Task: estimate the r²SCAN with a full core hole result for an O atom (neighbours Ga at 1.85 Å (which has 4 O), In at 2.24 Å (6 O), In at 2.25 Å (5 O)) in a-InGaO (In:Ga = 3:1) (defect-free, quenched sample 3, 1 eV broadening, energy scale calibrated to ZnO's measured peak) (remark: such values missed their lab check; a learned potential made the glass).
Answer: oxygen K-edge photoabsorption onset (defined by σ reaching 0.25 Mb) 531.67 eV, centroid energy of the O K-edge absorption spectrum between 528 and 548 eV 538.29 eV, position of the 1st of 2 absorption peaks at the O K edge 533.2 eV and position of the 2nd of 2 oxygen K-edge absorption peaks 536.6 eV